Calculated properties

A defect pair of gallium replacing hafnium and tantalum replacing hafnium in HfZrO4 (Pc) (long-range-ordered alloy) was studied in HSE06 (remark: some electrons of Ga_Hf–Ta_Hf(-5) may be the host's own; Ga_Hf–Ta_Hf(-5) may not be converged; the host may rearrange around Ga_Hf–Ta_Hf(-5); shallow levels aren't counted), where its lowest stable charge state q_min equals -5 e.
Within HSE06, N on O's site next to Sn on Hf's site in monoclinic HfO2 (P21/c) (remark: some electrons of N_O–Sn_Hf(-3) may be the host's own; shallow levels aren't counted) is found to have a lowest stable charge state q_min of -3 e.
Within HSE06, a defect pair of calcium replacing zirconium and yttrium replacing zirconium in m-ZrO2 (remark: shallow levels aren't counted) is found to have a lowest stable charge state q_min of -3 e.
Hafnium replacing silicon in beta-Si3N4 (P63/m) was studied in HSE06 (remark: some electrons of Hf_Si(-2) may be the host's own; shallow levels aren't counted), where its lowest stable charge state q_min equals -2 e.
Within HSE06, Zr on Si's site next to interstitial F in α-quartz SiO2 (P3221) (remark: Zr_Si–F_i can rearrange into a lower defect; shallow levels aren't counted) is found to have a lowest stable charge state q_min of -1 e.
A defect pair of arsenic replacing nitrogen and carbon replacing gallium in wurtzite GaN (P63mc) was studied in HSE06 (remark: As_N–C_Ga(+1) can rearrange into a lower defect; As_N–C_Ga can rearrange into a lower defect; shallow levels aren't counted), where its lowest stable charge state q_min equals 1 e.